Computed values

We ran LDA on a two-dimensional crystal of CaZnAsCl and found that its theoretical widest gap near the Fermi level is 0.769 eV and its theoretical gap between filled and empty levels is 0.769 eV.

When a strontium-for-magnesium substitution in NiAs-type MgTe (P63/mmc) (1 of 24 replaced) is calculated with BLYP (remark: doubtful: it includes the strain energy of another functional's geometry), the substitution energy is -1.56 eV.

When WSiGe (P3212) is calculated with PET-OMAD-S (machine-learned potential), the transverse speed of sound in a polycrystal is 3.316 km/s and the elastic Debye temperature is 453.4 K.

When the (110) face of chalcopyrite-ordered In0.5Ga0.5As (12.5 Å thick layer) is calculated with PBEsol+D3(BJ), the electron affinity is 4.18 eV.

When LaTaN2O (Pmc21) is calculated with MACE-MPA-0 (machine-learned potential), the formation energy is -2.09 eV/atom.

When Rb2Zn3O4 (C2/c) is calculated with HSE06, the theoretical widest gap near the Fermi level is 3.136 eV and the theoretical gap between filled and empty levels is 3.136 eV.

When the (001) face of β-CsBiS2 (P21/c) (7.2 Å thick layer) is calculated with HSE12s, the ionization energy is 4.85 eV.

We ran r2SCAN0 on a neutral Zn vacancy (site 1 of 3) in Mg2CdZn3S6 (Cm) (48-atom cell) and found that its theoretical widest gap near the Fermi level is 3.065 eV, its net spin moment of the cell is 2 μB and its largest spin moment on one atom is 0.460 μB.

When Hf4CN (I-4m2) is calculated with r²SCAN, the density is 12.85 g/cm³, the mean distance to the nearest neighbour is 2.235 Å and the mean distance from Hf to its 3 nearest neighbours is 2.244 Å.

We ran LDA on a (100) film of Y2Ge3N4O3 (about 8 Å thick (on the ordered crystal's own axes), with As for the outermost N) and found that its theoretical band gap is 0.45 eV.

When an indium-for-cadmium substitution (site 2 of 6) in CdO (P3m1) (1 of 24 replaced) is calculated with HSE06 (remark: doubtful: it includes the strain energy of another functional's geometry), the substitution energy is -1.15 eV.

When the (010) face of In4GaAs3Sb2 (Cm) (8.7 Å thick layer) is calculated with PBEsol+D3(BJ) (remark: doubtful: it includes the strain energy of another functional's geometry), the surface energy is 0.73 J/m2.